Computed values

Q: What does GFN1-xTB (tight binding) give for 3C-SiC [F-43m]?
A: The structural energy difference relative to the P63mc form is -21.27 meV/atom.

Q: What does Stillinger-Weber (force field) give for 15R-ZnS?
A: The structural energy difference relative to the P63mc form is -0.01 meV/atom.